reaction in which H2O2 in water oxidizes the indium–antimony bond of the InSb model cluster In(OH)2(H2O)-SbH2, 1 M etchant, 3 extra explicit solvent waters, competing path to the lowest found, oxidation in multiple steps
functional: r2SCAN-D4/SMD//B3LYP-D4
remark: this method missed its lab check; the metal has fewer neighbors than in many solids, so may react far more easily than its film; the metal may hold too few waters; ωB97M-V's barriers on metals are below measured ones
Gibbs energy barrier at 25 °C (largest rise from the reactants or any minimum reached first): 73.1 kJ/mol

H2O2 + GeF(OH)2(SiH3) → H2O + GeF(OH)2(OSiH3) (in water), purely implicit solvation in pure water, undissociated molecules at 1 M
functional: r2SCAN-D4/SMD//B3LYP-D4
remark: checked against only a few measurements
Gibbs energy of reaction at 25 °C: -423.6 kJ/mol

adsorbate-free wurtzite-type ZnO(10-10), surface Zn atom (bonded to 3 O, and to N of the adsorbate; 0.1 Å below the adsorbate-free surface's top heavy atom; one of 2 alike) beside the adsorbed product of the step Hf(NEtMe)4 → Hf(NEtMe)3* + NEtMe*, surface coverage 0.75 nm⁻²
functional: PBEsol ΔSCF on r2SCAN+rVV10 geometries
remark: its lab check passed, but had no case like this; the product may have lower forms
core-level Zn 2p3/2 binding-energy shift (relative to the substrate's own line): 0.33 eV

amorphous mixed oxide of indium, gallium and zinc in the atomic proportions 3:1:1, O atom (bonded to 2 In and 1 Ga; 3.03 Å from the defect) at an O vacancy (charge 0; the missing O was bonded to 2 In and 2 Zn; nearest metals In at 1.8 Å, Zn at 2.0 Å, Zn at 2.1 Å, In at 2.4 Å and Zn at 3.2 Å)
functional: HSE06 on r2SCAN geometries
remark: such values missed their lab check; a learned potential made the glass; the sign means little, as η is near 1
quadrupole coupling C_Q of ¹⁷O: 1.92 MHz

gas-phase reaction LaCp3(NHMe2) → LaCp3 + HNMe2
functional: a collision-limit estimate on ωB97M(2)//PBE0-D3(BJ)
remark: not checked against measurements
log10 of an upper bound on the high-pressure rate constant in s⁻¹ (200 °C): 8.9
log10 of an upper bound on the high-pressure rate constant in s⁻¹ (300 °C): 10.5
log10 of an upper bound on the high-pressure rate constant in s⁻¹ (400 °C): 11.6

4H-SiC (space group P63mc), O on C's site, on the quasi-cubic site of C, net spin 1 μB at charge +1 and 0 μB at charge 0, in a metastable form at charge +1
functional: HSE06 + one-dimensional multiphonon theory
remark: such values missed their lab check badly, and real capture can be far faster
direct multiphonon capture cross-section at 300 K (hole capture at charge 0): 7.2e-17 cm²
direct multiphonon capture cross-section at 150 K (hole capture at charge 0): 3.9e-17 cm²
direct multiphonon capture cross-section at 450 K (hole capture at charge 0): 1.3e-16 cm²
direct multiphonon capture coefficient at 300 K (hole capture at charge 0): 6.6e-10 cm³/s
activation energy of the capture cross-section near 300 K (hole capture at charge 0): 0.04 eV

Be-Hf co-doped wurtzite AlN with 4.17% Be and 4.17% Hf on the cation sites, zero stress, single Al44Be2Hf2N48 SQS, homogeneous polarization switching via the nonpolar h-BN-like phase
functional: DFT (LDA)
remark: not checked against measurements
switching barrier: 168.1 meV per formula unit
energy of the reversed state relative to the start, with the dopants left in place: -0.5 meV per formula unit
spontaneous polarization (half the charge switched along c): 133.4 μC/cm²

adsorbed layer of C atoms on Al-terminated NiAl(100), lateral cell area: 1.0 nm²
functional: RPBE//rev-vdW-DF2
remark: not checked against measurements; the surface itself rearranges
mean formation energy per adsorbate (9.0 per nm², against CH4(g) and H2(g)): 2.08 eV